DFT results

crystal & symmetry & system & functional & remark & result & experiment \\
\hline
ScIrCoSn intermetallic & F$\bar{4}$3m & (110) surface plane, 4.4 Å film & DFT (r2SCAN) & - & spin polarisation near the Fermi level -1.78 %; largest spin moment on one atom 1.457 μB & - \\
MnMoP2 & P63/mmc & - & DFT-PBEsol & - & energy of formation -0.7 eV per atom & - \\
Sn2Si5 & C2/m & Bi substituting for Si (site 2 of 5), 1 in 30 & r2SCAN+rVV10 & - & substitution energy 0.7 eV & - \\
FeGa$_4$Al intermetallic & I4/mcm & - & vdW-DF2 & - & density of states within about 0.4 eV of the Fermi level 0.607 states/eV per atom; spin polarisation near the Fermi level -37.78 %; largest spin moment on one atom 1.302 μB & - \\
BaB$_2$GeO$_6$ & R$\bar{3}$ & N$_{O}$ center, 1 in 24 & hybrid DFT (HSE06) & - & substitution energy 4.9 eV & - \\
gallium vanadium oxide (Ga$_2$V$_2$O$_7$) & C2/m & (010) surface plane, 8.5 Å film & hybrid DFT (HSE06) & - & net moment 0.2 μB per atom & - \\
GaAl2P3 & P31m & (10-10) surface, 17.3 Å film & HSEsol & - & computed smallest direct gap 2.393 eV & - \\
thallium chromium osmium oxide (TlCrOsO$_6$) & P312 & (11$\bar{2}$0) surface plane, 7.6 Å film & PBEsol+DMFT & - & largest lasting moment of a d shell in the paramagnet 1.451 μB; largest instantaneous moment of a d shell 2.101 μB & - \\
Ti2TaNi2Al5 & P4/mbm & (101) surface, 7.1 Å film & DFT (r2SCAN) & - & surface energy 2.3 J/m² & - \\
strontium orthogermanate (Sr$_2$GeO$_4$) & P2$_1$/c & Ga$_{Ge}$ center, 1 in 4 & HISS & doubtful & computed widest gap near the Fermi level 3.464 eV & - \\
Sr4IrO6 & R-3c & Br substituting for O, 1 in 24 & DFT-PBEsol & - & computed widest gap near the Fermi level 1.628 eV; computed gap between filled and empty levels 0.000 eV & - \\
ordered PbSnSe0.5S0.5Te & Pmm2 & - & DFT (r2SCAN) & - & energy of formation -0.4 eV per atom & - \\
cesium dibromoiodate(I) (CsIBr$_2$) & R$\bar{3}$m & - & hybrid DFT (HSE06) & - & lattice constant a 6.706 Å; lattice constant c 13.13 Å; density 4.090 g/cm³; mean distance to the nearest neighbour 2.989 Å; shortest distance between two atoms 2.696 Å & CsIBr2 (Pnma): density 4.25 g/cm³ (298 K) \\
CdZnSi$_2$P$_4$ & I$\bar{4}$ & Au$_{Cd}$ center, 1 in 5 & r2SCAN+D4 & - & substitution energy 1.0 eV & - \\
HfZrS$_2$Se$_2$ & C2/m & freestanding sheet, 2 layers & rVV10 & - & computed smallest direct gap 0.768 eV & - \\
Rb$_2$TaF$_2$Br$_4$ & C2/m & - & DFT (r2SCAN) & - & energy of formation -2.2 eV per atom & - \\
vanadium palladium silver sulfide (V$_2$PdAgS$_4$) & P$\bar{3}$m1 & (11$\bar{2}$0) surface plane, 7.8 Å film & DFT-PBEsol & - & surface energy 1.2 J/m² & - \\
Li3BrI2 & Imm2 & Te substituting for I, 1 in 18 & DFT (LDA) & - & net spin moment of the cell 1 μB; largest spin moment on one atom 0.320 μB & - \\
YRhGa intermetallic & Pnma & In$_{Ga}$ center, 1 in 8 & r2SCAN+SOC & - & density of states within about 0.4 eV of the Fermi level 0.553 states/eV per atom & - \\
hafnium silicide (Hf$_5$Si$_4$) & P4$_1$2$_1$2 & Ti$_{Hf}$ center (6-fold site), 1 in 20 & hybrid DFT (HSE06) & - & substitution energy -0.1 eV & - \\
AgZnIn & P3m1 & - & hybrid DFT (HSE06) & - & computed band gap 0.0 eV & - \\
Ba$_2$SrCa intermetallic & P4mm & - & hybrid DFT (HSE06) & - & computed band gap 0.0 eV & - \\
In2AlBP4 & Amm2 & Zn substituting for Al, 1 in 4 & DFT-PBEsol & - & substitution energy 1.1 eV & - \\
RbNaMg2P2 & P4mm & Sr substituting for Rb, 1 in 8 & r2SCAN+D3(BJ)-ATM & - & substitution energy 0.2 eV & - \\
MgZn$_2$S$_2$Te & Imm2 & - & DFT (r2SCAN) & - & lattice constant a 4.033 Å; lattice constant b 4.084 Å; lattice constant c 17.15 Å & - \\
In3N2P & P1 & O substituting for N (site 3 of 4), 1 in 8 & WC & doubtful: it includes the strain energy of another functional's geometry & substitution energy -2.1 eV & - \\
Ta$_2$Mo$_2$S$_7$Se & Cm & - & r2SCAN+D3(BJ) & - & energy of formation -1.1 eV per atom & - \\
calcium zinc silicide (CaZn$_2$Si$_2$) & I4/mmm & (100) surface plane, 8.3 Å film & PET-MAD-S 1.6 (machine-learned potential) & - & surface energy 1.0 J/m² & - \\
PdRh2PtAg2 & C2/m & - & hybrid DFT (HSE06) & - & energy of formation 0.1 eV per atom & - \\
zirconium ruthenium palladium silicide (Zr$_2$Ru$_3$PdSi$_3$) & Amm2 & (010) surface plane, 21.7 Å film & optPBE-vdW & - & computed band gap 0.0 eV & - \\
MnSe$_2$O$_5$ & C2/c & - & r2SCAN+rVV10 & - & largest spin moment on one atom 4.373 μB & - \\
SrY4Se5 & C2/m & - & hybrid DFT (HSE06) & doubtful: it includes the strain energy of another functional's geometry & energy of formation -2.0 eV per atom & - \\